First-principles data

With r2SCAN, we obtain for Y3Ni4Zn2 (C2/m) a ΔH_f of -0.30 eV/atom.